Calculated properties

Q: What does PBEsol give for Ti2WSi6 (C2/m)?
A: The E_f is -0.49 eV atom⁻¹.

Task: estimate the PBE result for a Pb3C2Ge(11-20) slab (P3m1) (film thickness 8.0 Å).
Answer: average nearest-neighbor distance 2.319 angstrom, separation of the film's two opposite outermost atomic planes 6.633 angstrom and min. internuclear distance 2.222 angstrom

Task: estimate the PBE result for a Sc2AlIn3N6(010) slab (C2/m) (film thickness 4.8 Å).
Answer: E_vac − EF 3.33 eV

Task: estimate the PBE+D3(BJ) result for a neutral tellurium-site vacancy (site 3 of 3) in ordered ZrSe0.5Te1.5 (P3m1) (supercell size: 24 atoms).
Answer: density of states N(E) averaged over approximately EF ± 0.4 eV 0.404 states/eV per atom